Simulation summary

HfB2 (space group P-3m1, trigonal), point defect La_Hf, substituted fraction x = 1/18
functional: PBEsol
remark: doubtful: it includes the strain energy of another functional's geometry
substitution energy: 4.47 eV

As2Te3, point defect S_As (6-fold site) in a sheet, substituted fraction x = 1/12
functional: PBEsol
remark: doubtful
substitution energy: 1.16 eV

TaNbAsP (space group Imm2), Ge substituting for As, 1 in 9
functional: PBE
remark: doubtful: it includes the strain energy of another functional's geometry
substitution energy: 0.99 eV

TaWS2Se2 (space group P-6m2), N substituting for S, 1 in 8
functional: PBE+D3(BJ)
substitution energy: 1.97 eV

TaNb3P4 (space group C2), Pb substituting for P (site 3 of 3), 1 in 16
functional: PBEsol
substitution energy: 4.71 eV

SiGe7 (space group P3m1), Al substituting for Ge (site 5 of 7), 1 in 28
functional: PBE
remark: doubtful: it includes the strain energy of another functional's geometry
substitution energy: 0.16 eV

willemite-II Si3N4, vanadium at the silicon position, substituted fraction x = 1/12
functional: SevenNet-0 (machine-learned potential)
substitution energy: 1.74 eV

cubic SrTiO3, point defect Bi_Sr, substituted fraction x = 1/8
functional: PBE
substitution energy: 5.58 eV

CsCl-type NiAl, point defect Li_Al, substituted fraction x = 1/16
functional: PBE
substitution energy: 0.85 eV

Sn2GeSeTe2 (space group P3m1), As substituting for Te (6-fold site), 1 in 8
functional: LDA
substitution energy: 0.46 eV

Lu2Zn17 (space group R-3m), Ga substituting for Zn (10-fold site), 1 in 34
functional: PET-OMAD-S (machine-learned potential)
substitution energy: 0.20 eV

Ga5Al2As7 (space group Cm, monoclinic), point defect Zn_Ga (site 2 of 5), substituted fraction x = 1/15
functional: PBE+D3(BJ)
remark: doubtful: it includes the strain energy of another functional's geometry
substitution energy: 0.79 eV

half-Heusler YNiBi, point defect Pb_Bi, substituted fraction x = 1/8
functional: vdW-DF-cx
remark: doubtful: it includes the strain energy of another functional's geometry
substitution energy: 0.73 eV

NiCuAl5 (space group R3m, rhombohedral), point defect In_Al (site 3 of 5), substituted fraction x = 1/20
functional: PBE
remark: doubtful: it includes the strain energy of another functional's geometry
substitution energy: 0.97 eV

RbCd4As3 (space group R-3m, rhombohedral), point defect Se_As (8-fold site), substituted fraction x = 1/12
functional: PBE
remark: doubtful: it includes the strain energy of another functional's geometry
substitution energy: -0.32 eV

δ-MoN (space group P63mc), V substituting for Mo (site 2 of 2), 1 in 16
functional: LDA
remark: doubtful: it includes the strain energy of another functional's geometry
substitution energy: -1.27 eV

GeSiC2 (space group P-6m2), Bi substituting for Ge, 1 in 9
functional: PBEsol+D3(BJ)
remark: doubtful: it includes the strain energy of another functional's geometry
substitution energy: 3.47 eV

CsCl-type BeCo, point defect Cu_Be, substituted fraction x = 1/16
functional: SevenNet-0 (machine-learned potential)
substitution energy: 1.62 eV

2H-AlN, point defect Sn_Al, substituted fraction x = 1/24
functional: SevenNet-l3i5 (machine-learned potential)
substitution energy: 4.24 eV

ordered RuGe0.25Si0.75 (space group R3, rhombohedral), point defect Mn_Ru (next to 1 Ge, 6 Ru and 6 Si), substituted fraction x = 1/16
functional: PBEsol
substitution energy: 0.49 eV

TaNb2N3 (space group P-6m2), W substituting for Nb, under +1.5% of biaxial strain in the (0001) plane, 1 in 8
functional: PET-MAD-S 1.6 (machine-learned potential)
substitution energy: 2.30 eV

TiSi (space group Cmmm, orthorhombic), point defect Sb_Si, substituted fraction x = 1/16
functional: r2SCAN
substitution energy: 0.95 eV

calcite-type GaBO3 (space group R-3c), Ge substituting for Ga, 1 in 8
functional: PBEsol
substitution energy: 2.65 eV

Sc3InGa2N6 (space group Cm), Zn substituting for Ga (site 2 of 2), 1 in 4
functional: r2SCAN
substitution energy: 1.79 eV

TaMo2ReS8 (space group Pmm2), Cl substituting for S (next to 1 Mo and 2 Ta), 1 in 16
functional: rev-vdW-DF2
substitution energy: -0.27 eV

MnCr2O4 (space group I41md, tetragonal), point defect P_O (site 1 of 2), substituted fraction x = 1/16
functional: PBEsol
remark: doubtful
substitution energy: 4.85 eV

LiSbSe2, S substituting for Se (6-fold site) in a sheet, 1 in 16
functional: PBE
remark: doubtful: it includes the strain energy of another functional's geometry
substitution energy: -0.08 eV

PbSi4Ge5 (space group I-4m2), C substituting for Ge (site 1 of 3), 1 in 25
functional: PET-OMat-S (machine-learned potential)
substitution energy: 1.45 eV

C15 HfW2 (space group Fd-3m, cubic), vanadium at the tungsten position, substituted fraction x = 1/16
functional: PBEsol
remark: doubtful: it includes the strain energy of another functional's geometry
substitution energy: 0.01 eV

GaAl5As6 (space group Pmm2, orthorhombic), point defect Sb_As (site 2 of 4), substituted fraction x = 1/12
functional: MS2
remark: doubtful: it includes the strain energy of another functional's geometry
substitution energy: 0.77 eV

HfZr2TiO8 (space group I-4, tetragonal), point defect Y_Zr (4-fold site), substituted fraction x = 1/8
functional: PET-OMat-S (machine-learned potential)
substitution energy: 1.16 eV

Ba2CuHgS4 (space group P4/mmm, tetragonal), point defect Ga_Hg, substituted fraction x = 1/4
functional: PET-OMAD-S (machine-learned potential)
substitution energy: 0.40 eV